The (10-10) surface of YF3 (P-3m1) (10.2 Å film) was studied in PET-OMAD-S (machine-learned potential), where its surface energy equals 0.41 J/m².
Within DFT (r2SCAN), the (0001) surface of Cu3Sn (P63/mmc) (8.5 Å film) is found to have a surface energy of 1.02 J/m².
Within DFT-PBEsol, the (11-20) surface of rhombohedral Bi (R-3m) (4.5 Å film) is found to have a surface energy of 0.33 J/m². Measurements on Bi (phase not stated) find a mean surface energy of 0.5 J/m² (513 K).
Within RPBE+U, Zn$_3$SSe$_2$ (10$\bar{1}$0) (P6$_3$mc, #186) (3.4 Å film) (remark: doubtful: it includes the strain energy of another functional's geometry) is found to have a surface energy of 0.15 J/m².
Within SevenNet-l3i5 (machine-learned potential), VTaO$_5$ (010) (P2$_1$/m, #11) (3.7 Å film) is found to have a surface energy of 0.46 J/m².
The (001) surface of beta-MoGe2 (I4/mmm) (12.3 Å film) was studied in DFT-PBE (remark: doubtful: it includes the strain energy of another functional's geometry), where its surface energy equals 1.38 J/m².
Within DFT-PBE, the (0001) surface of hexagonal Gd2O3 (P-3m1) (17.5 Å film) (remark: doubtful: it includes the strain energy of another functional's geometry) is found to have a surface energy of 0.63 J/m².
rock-salt zirconium(IV) carbide (001) (14.1 Å film) was studied in DFT-PBEsol (remark: doubtful: it includes the strain energy of another functional's geometry), where its surface energy equals 1.82 J/m². In experiments on ZrC (Fm-3m), the mean surface energy is 0.9 J/m².
Within DFT-PBEsol, NiCoFe$_2$ (110) (P4/mmm, #123) (4.1 Å film) (remark: doubtful: the cells may differ in a second way, such as a distortion that only some of them made, so their differences needn't come from the stated change) is found to have a surface energy of 2.26 J/m².
Ta$_4$ZrC$_5$ (100) (C2/m, #12) (18.3 Å film) was studied in DFT-PBE (remark: doubtful: it includes the strain energy of another functional's geometry), where its surface energy equals 3.59 J/m².
Ni$_2$LaSiGe (110) (I4mm, #107) (6.2 Å film) was studied in DFT (r2SCAN) (remark: doubtful: it includes the strain energy of another functional's geometry), where its surface energy equals 1.45 J/m².
anhydrous calcium sulfate (110) (F$\bar{4}$3m, #216) (12.0 Å film) was studied in SevenNet-l3i5 (machine-learned potential), where its surface energy equals 0.20 J/m².
Within EAM (force field), MoW$_3$ (0001) (R$\bar{3}$m, #166) (3.7 Å film) is found to have a surface energy of 2.88 J/m².
AgLiTe (110) (F$\bar{4}$3m, #216) (9.2 Å film) was studied in DFT-PBEsol, where its surface energy equals 0.30 J/m².
LiNaCl$_2$ (11$\bar{2}$0) (R$\bar{3}$m, #166) (5.6 Å film) was studied in DFT-PBEsol, where its surface energy equals 0.35 J/m².
Within rigid-ion Morse (force field), Zn$_3$MgO$_4$ (11$\bar{2}$0) (R$\bar{3}$m, #166) (7.6 Å film) is found to have a surface energy of 1.96 J/m².
Within PET-MAD-S 1.6 (machine-learned potential), the (11-20) surface of CuZnS2 (P3m1) (5.6 Å film) is found to have a surface energy of 0.57 J/m².
Within r2SCAN+SOC, the (10-10) surface of TaNbC2 (P-3m1) (13.5 Å film) (remark: doubtful: it includes the strain energy of another functional's geometry) is found to have a surface energy of 2.16 J/m².
ZrCo$_2$Si$_2$ (100) (I4/mmm, #139) (3.7 Å film) was studied in DFT-PBE (remark: doubtful: it includes the strain energy of another functional's geometry), where its surface energy equals 2.37 J/m².
Within DFT-PBEsol, molybdenum diboride (10$\bar{1}$0) (P6$_3$/mmc, #194) (7.6 Å film) is found to have a surface energy of 3.12 J/m².
YCaAsS (110) (P4/mmm, #123) (8.5 Å film) was studied in SevenNet-l3i5 (machine-learned potential), where its surface energy equals 0.55 J/m².
CoTiSi (100) (Pnma, #62) (12.1 Å film) was studied in DFT-PBE (remark: doubtful: it includes the strain energy of another functional's geometry), where its surface energy equals 2.70 J/m².
Bi$_3$SbS$_3$Te$_3$ (010) (Cm, #8) (6.3 Å film) was studied in DFT-PBEsol, where its surface energy equals 0.34 J/m².
The (010) surface of Pb3Se2Te (P21/m) (8.8 Å film) was studied in PET-MAD-S 1.6 (machine-learned potential), where its surface energy equals 0.27 J/m².
Within r2SCAN+D3(BJ), Li$_2$BaGeS$_4$ (100) (I$\bar{4}$2m, #121) (6.7 Å film) (remark: doubtful: it includes the strain energy of another functional's geometry) is found to have a surface energy of 0.59 J/m².
Within LAK, 3R-silver indium oxide (11$\bar{2}$0) (4.9 Å film) (remark: doubtful: it includes the strain energy of another functional's geometry) is found to have a surface energy of 1.08 J/m².
Within MACE-MPA-0 (machine-learned potential), Pb$_2$Pd (101) (I4/mcm, #140) (9.1 Å film) is found to have a surface energy of 0.50 J/m².
ferroelectric sodium nitrite (100) (8.9 Å film) was studied in LAK (remark: doubtful: it includes the strain energy of another functional's geometry), where its surface energy equals 0.32 J/m².
The (100) surface of Nb2W2Mo (C2/m) (19.4 Å film) was studied in SevenNet-l3i5 (machine-learned potential), where its surface energy equals 2.62 J/m².
The (100) surface of Sc2InN3 (C2/m) (14.2 Å film) was studied in PET-OMat-S (machine-learned potential), where its surface energy equals 2.01 J/m².
Within DFT-PBE, NaCl-type lutetium monosulfide (001) (13.3 Å film) (remark: doubtful: it includes the strain energy of another functional's geometry) is found to have a surface energy of 0.47 J/m².
The (100) surface of Sc4InN5 (C2/m) (18.4 Å film) was studied in DFT-PBEsol, where its surface energy equals 3.32 J/m².